[harmonic transition-state theory on r2SCAN+rVV10//rev-vdW-DF2] CHNC* fragmentation step giving CH* + CN* on an Ru(10-11) slab (remark: the same calculation in rev-vdW-DF2 missed its lab check on barriers): log10 of the forward rate constant in s⁻¹ (200 °C) = 10.0, log10 of the forward rate constant in s⁻¹ (300 °C) = 10.6, log10 of the forward rate constant in s⁻¹ (400 °C) = 11.0, log10 of the backward rate constant in s⁻¹ (300 °C, per site at unit coverages) = -4.6
[rev-vdW-DF2] adsorbate-free Cu2O(111), ordered monolayer of the phosphonic acid C6H6F9O3P (R-PO(OH)2 → RPO3H* + H*, R = 1H,1H,2H,2H-perfluorohexyl, H* on a surface anion), 1.61 molecules/nm², 1 per cell (remark: this kind of calculation missed its lab check; such changes were mostly too negative; a non-stoichiometric surface may be more stable; protons moved, so the layer isn't quite the equation's product; includes a rearrangement of the surface): change in work function on coating (the step in the vacuum level, with no band bending) = -0.89 eV